First-principles data

* SrRh2Sn2 (P4/nmm), (100) surface, 4.5 Å film: optB88-vdW electron work function 3.6 eV
* Ba2InGa3 (Fmmm): DFT-LDA near-Fermi-level density of states (DOS, window half-width ≈ 0.4 eV) 0.650 states/eV per atom